With HSE06-D3(BJ) on r2SCAN+rVV10 geometries, we obtain for an antiparallel bilayer of CdI2-type PbBr2 in AbC CbA stacking (sites lettered from the bottom, anions in capitals) (remark: not checked against measurements; sensitive to the layer spacing, which this method didn't relax) a relative energy ΔE (reference: AbC AcB stacking) of 109.62 meV per unit cell.